{"formula": "Sc6NpO12", "sg": "R-3", "xc": "an independent-particle absorption spectrum (r2SCAN, shifted to HSE06's gap)", "calculated blueshift of the optical absorption onset from the electronic band gap [eV]": 0.72}
{"formula": "Mg3HgTe4", "sg": "P-43m", "xc": "an independent-particle absorption spectrum (r2SCAN, shifted to G0W0's gap)", "calculated blueshift of the optical absorption onset from the electronic band gap [eV]": 0.02, "birefringence at 589 nm": 0.000, "RI at 589 nm": 2.60}
{"formula": "monoclinic LiCdInSe3", "sg": "Cm, No. 8", "xc": "an independent-particle absorption spectrum (r2SCAN+rVV10, shifted to HSE06's gap)", "calculated blueshift of the optical absorption onset from the electronic band gap [eV]": 0.12, "birefringence at 589 nm": 0.043, "RI at 589 nm": 2.66}
{"formula": "tetragonal La2Zr2O5Se2", "sg": "I4/mmm, No. 139", "xc": "an independent-particle absorption spectrum (r2SCAN, shifted to HSE06's gap)", "calculated blueshift of the optical absorption onset from the electronic band gap [eV]": 0.48, "birefringence at 589 nm": 0.032, "RI at 589 nm": 2.39}
{"formula": "α-BiB3O6", "sg": "C2", "xc": "an independent-particle absorption spectrum (r2SCAN, shifted to HSE06's gap)", "calculated blueshift of the optical absorption onset from the electronic band gap [eV]": 0.38, "birefringence at 589 nm": 0.119, "RI at 589 nm": 1.80, "experiment": "refractive index 1.9518 (at 589 nm, greatest principal value)"}
{"formula": "monoclinic Y4O4S3", "sg": "Cm, No. 8", "xc": "an independent-particle absorption spectrum (r2SCAN, shifted to HSE06's gap)", "calculated blueshift of the optical absorption onset from the electronic band gap [eV]": 0.10, "birefringence at 589 nm": 0.758, "RI at 589 nm": 2.46}
{"formula": "tetragonal MgGa2SiN4", "sg": "I-42m, No. 121", "xc": "an independent-particle absorption spectrum (r2SCAN, shifted to G0W0's gap)", "calculated blueshift of the optical absorption onset from the electronic band gap [eV]": 0.23, "birefringence at 589 nm": 0.019, "RI at 589 nm": 2.11}
{"formula": "monoclinic La2Bi4O9", "sg": "C2, No. 5", "xc": "an independent-particle absorption spectrum (r2SCAN, shifted to HSE06's gap)", "calculated blueshift of the optical absorption onset from the electronic band gap [eV]": 0.16}